{"formula": "ordered TiRhSb0.5As0.5", "sg": "Pm, no. 6", "case": "V(As), site multiplicity 1, Wyckoff letter b, coordinates 0.62, 0.5, 0.37", "xc": "r²SCAN with HSE06 band edges", "remark": "further charges may be stable", "(0/+) charge transition level above the VBM [eV]": 0.58, "(0/+) charge transition level below the CBM [eV]": 0.92, "(-/0) charge transition level above the VBM [eV]": 0.71, "(-/0) charge transition level below the CBM [eV]": 0.79, "(2-/-) charge transition level above the VBM [eV]": 0.96, "(2-/-) charge transition level below the CBM [eV]": 0.54}
{"formula": "NiAs-type CuSn", "case": "(0001)-oriented surface, a half layer of Cu termination above Sn", "xc": "r²SCAN", "direction-averaged surface stress (tensile positive) [N/m]": 1.5}
{"formula": "hexagonal La2O3", "sg": "P-3m1", "case": "C on O's site", "xc": "PBE0", "remark": "the host may rearrange around C_O(+6); C_O(+6) may not be converged; the host may rearrange around C_O(+4)", "(4+/6+) charge transition level above the VBM [eV]": 2.70}
{"formula": "ordered GeTe0.8Se0.2", "sg": "C2/m, no. 12", "case": "(31-2)-oriented surface, Ge5Te4Se termination above Ge5Te4Se", "xc": "r²SCAN+rVV10", "calculated surface electronic gap [eV]": 0.13}
{"formula": "Mg3BN3", "sg": "P4/mmm, no. 123", "case": "Si(B)", "xc": "HSE", "remark": "further charges may be stable", "(2-/-) charge transition level above the VBM [eV]": 1.06, "(2-/-) charge transition level below the CBM [eV]": 0.20}
{"formula": "diamond-cubic Si", "case": "vacancy-mediated S diffusion on the Si sublattice, charge state 0", "xc": "RPA+ on HSE06's orbitals", "remark": "By r2SCAN's final energies the form with 2 unpaired electrons is 0.03 eV lower, but its own barrier failed a test; By HSE06's final energies the form with 2 unpaired electrons is 0.12 eV lower, but its own barrier failed a test; HSE06's gap at that k-point is only 0.24 eV in one structure, and the RPA is unsure at small gaps; HSE06's own value at that k-point differs by 0.47 eV from that with the cell's usual sampling, so the defect's levels disperse or its state differs; The program warned of excitonic_instability and gap_may_close; this method missed its lab check", "barrier to long-range migration in 3D [eV]": 1.87}
{"formula": "Cs3HgCl5", "sg": "Pnma", "case": "(001) surface, ending in Cl over Cs", "xc": "r²SCAN+rVV10", "E_surf [J/m²]": 0.24}
{"formula": "In3TeSe3", "sg": "R-3, no. 148", "case": "(10-14)-oriented surface, Se termination above In", "xc": "r²SCAN+rVV10", "E_surf [J/m²]": 0.42}
{"formula": "KCuZrSe3", "sg": "Cmcm, no. 63", "case": "(011)-oriented surface, Cu termination above 2 Se, from the bulk band edges", "xc": "HSE", "ionization potential [eV]": 5.26}
{"formula": "Dy2O2(SO4)", "sg": "C2/c, no. 15", "case": "(310)-oriented surface, O termination above 4 O", "xc": "r²SCAN", "remark": "4f levels left out", "height of occupied surface states above the valence-band maximum (VBM) [eV]": 0.39, "energy separation of unfilled surface states below the conduction-band bottom [eV]": 0.29, "direction-averaged surface stress (tensile positive) [N/m]": 2.1}
{"formula": "ordered CdTe0.5Se0.25S0.25", "sg": "I-42m, no. 121", "case": "V(Te)", "xc": "HSE", "remark": "further charges may be stable", "(0/2+) charge transition level above the VBM [eV]": 0.93, "(0/2+) charge transition level below the CBM [eV]": 0.44}
{"formula": "stannite-type Ag2ZnSnS4", "case": "Ni(Sn)", "xc": "r²SCAN with HSE06 band edges", "number of unpaired electrons in the +1 charge state": 3, "number of unpaired electrons in the 0 charge state": 4, "number of unpaired electrons in the -1 charge state": 3}